DFT results

(1 1 1) Hf2Ru6C surface (Fm-3m), 9.1 Å thick film by DFT (r2SCAN) => work function 4.7 eV
Ca3IrSn3 (C2/m), (110) surface, 8.4 Å film by DFT (r2SCAN) => work function 2.4 eV
wüstite (ferrous oxide) by HSEsol (remark: doubtful: the run may have ended in a false, metastable or unconverged electronic or spin state) => calculated band gap 0.0 eV
Sr2Au7Zn (P-4m2), neutral gold vacancy defect (site 4 of 5), 30 atoms/cell by DFT (r2SCAN) => density of states within about 0.4 eV of the Fermi level 0.367 states/eV per atom